* monoclinic NaCuSe3 (C2/c): r2SCAN meta-GGA d_NN(Cu–Se) 2.42 angstrom, d_NN(Na–Cu) 3.01 angstrom
* monoclinic La6SiS3Cl2 (C2/m): r2SCAN+rVV10 d_NN(La–S) 2.88 angstrom, d_NN(La–Si) 2.98 angstrom, d_NN(La–Cl) 3.05 angstrom
* PaRu2Au (P4/mmm): r2SCAN meta-GGA d_NN(Pa–Ru) 2.85 angstrom, d_NN(Ru–Au) 2.85 angstrom
* orthorhombic BiClF2 (Cmcm): r2SCAN+rVV10 d_NN(Bi–F) 2.38 angstrom, d_NN(Bi–Cl) 2.84 angstrom
* Zn3Mn2O7 (Cmc21): r2SCAN+U d_NN(Mn–O) 1.88 angstrom, d_NN(Zn–O) 1.98 angstrom
* Pt4Cu3Zn (I4/mmm): r2SCAN meta-GGA d_NN(Pt–Cu) 2.63 angstrom, d_NN(Pt–Zn) 2.64 angstrom
* rhombohedral V12Co (R-3m): r2SCAN meta-GGA distance between nearest vanadium atoms 2.29 angstrom, d_NN(V–Co) 2.42 angstrom
* orthorhombic La3IrSn2 (Pnma): r2SCAN meta-GGA d_NN(Ir–Sn) 2.84 angstrom, d_NN(La–Ir) 2.94 angstrom
* cubic K4ThPa3O12 (Im-3m): r2SCAN meta-GGA d_NN(Pa–O) 2.12 angstrom, d_NN(Th–O) 2.28 angstrom, d_NN(K–O) 3.10 angstrom
* orthorhombic CdPH (Ama2): r2SCAN meta-GGA d_NN(P–H) 1.42 angstrom, d_NN(Cd–P) 2.61 angstrom
* Mg2Zn3Ga3 (Pmmm): r2SCAN meta-GGA d_NN(Zn–Ga) 2.80 angstrom, d_NN(Mg–Zn) 2.85 angstrom
* monoclinic Li4V2OF7 (Cm): r2SCAN+U d_NN(V–O) 1.88 angstrom, d_NN(Li–O) 1.89 angstrom, d_NN(Li–F) 1.91 angstrom
* rhombohedral PbMo(BO3)2 (R-3): r2SCAN+U d_NN(B–O) 1.38 angstrom, d_NN(Mo–O) 2.04 angstrom, d_NN(Pb–O) 2.56 angstrom
* monoclinic La6YGa2 (C2/m): r2SCAN meta-GGA d_NN(Y–Ga) 3.05 angstrom, d_NN(La–Ga) 3.21 angstrom, distance between nearest lanthanum atoms 3.35 angstrom
* Zr2Zn2GaAl (P-6m2): r2SCAN meta-GGA d_NN(Zn–Al) 2.48 angstrom, d_NN(Zn–Ga) 2.48 angstrom, d_NN(Zr–Zn) 2.96 angstrom
* orthorhombic YNi5Ga7 (Imm2): r2SCAN meta-GGA d_NN(Ni–Ga) 2.41 angstrom, distance between nearest gallium atoms 2.56 angstrom, d_NN(Y–Ga) 2.83 angstrom
* orthorhombic Y3GaAl3 (Imm2): r2SCAN meta-GGA d_NN(Ga–Al) 2.53 angstrom, distance between nearest aluminum atoms 2.62 angstrom, d_NN(Y–Al) 3.07 angstrom, d_NN(Y–Ga) 3.08 angstrom
* tetragonal Zn2InGa2 (I4/mmm): r2SCAN meta-GGA distance between nearest gallium atoms 2.49 angstrom, d_NN(Zn–Ga) 2.59 angstrom, d_NN(In–Ga) 3.12 angstrom
* cubic Cs2BiPuO6 (Fm-3m): r2SCAN meta-GGA d_NN(Pu–O) 2.02 angstrom, d_NN(Bi–O) 2.39 angstrom, d_NN(Cs–O) 3.13 angstrom
* orthorhombic RhSbSe (Pca21): r2SCAN meta-GGA d_NN(Rh–Se) 2.56 angstrom, d_NN(Rh–Sb) 2.60 angstrom
* monoclinic La2In3Al2 (C2/m): r2SCAN meta-GGA d_NN(In–Al) 2.84 angstrom, d_NN(La–Al) 3.25 angstrom
* trigonal Ca3TeS2 (P-3m1): r2SCAN+rVV10 d_NN(Ca–S) 2.88 angstrom, d_NN(Ca–Te) 3.09 angstrom
* orthorhombic NaCu2SnF8 (Cmmm): r2SCAN meta-GGA d_NN(Sn–F) 1.96 angstrom, d_NN(Cu–F) 1.98 angstrom, d_NN(Na–F) 2.13 angstrom
* Ba2Pd2In (Fdd2): r2SCAN meta-GGA d_NN(Pd–In) 2.74 angstrom, d_NN(Ba–Pd) 3.33 angstrom
* monoclinic KTlPdBr6 (C2): r2SCAN+rVV10 d_NN(Pd–Br) 2.43 angstrom, d_NN(Tl–Br) 2.63 angstrom, d_NN(K–Br) 3.19 angstrom
* orthorhombic ScPdB4 (Pbam): r2SCAN meta-GGA distance between nearest boron atoms 1.70 angstrom, d_NN(Pd–B) 2.24 angstrom, d_NN(Sc–B) 2.55 angstrom
* rhombohedral Y3AuZn8 (R3m): r2SCAN meta-GGA distance between nearest zinc atoms 2.63 angstrom, d_NN(Y–Zn) 3.02 angstrom, d_NN(Au–Zn) 3.10 angstrom
* GdNiSb2 (P4/nmm): r2SCAN meta-GGA d_NN(Ni–Sb) 2.53 angstrom, distance between nearest antimony atoms 3.07 angstrom, d_NN(Gd–Ni) 3.16 angstrom
* monoclinic K2PaS3 (C2/m): r2SCAN+rVV10 d_NN(Pa–S) 2.76 angstrom, d_NN(K–S) 3.04 angstrom
* ThP2O7 (Pa-3): r2SCAN meta-GGA d_NN(P–O) 1.52 angstrom, d_NN(Th–O) 2.30 angstrom
* monoclinic WAl4 (Cm): r2SCAN meta-GGA d_NN(W–Al) 2.54 angstrom, distance between nearest aluminum atoms 2.62 angstrom
* Ni4Pt (Imma): r2SCAN meta-GGA distance between nearest nickel atoms 2.31 angstrom, d_NN(Ni–Pt) 2.51 angstrom